First-principles data

ZnCd2Te3 (space group Cmc21) by PET-MAD-S 1.6+D3(BJ) (machine-learned potential) => volume per atom 32.2 Å³/atom
orthorhombic K2MgNa2P4Zn3 (space group Fmm2), under uniaxial strain of +1% in the [100] direction by LDA => computed lowest direct bandgap 0.979 eV
orthorhombic Ba2O4Pd (space group Cmmm) by PBEsol => incompressibility 86 GPa
trigonal Al3PSb2 (space group P3m1), 3 GPa by r²SCAN0 => computed Eg 2.00 eV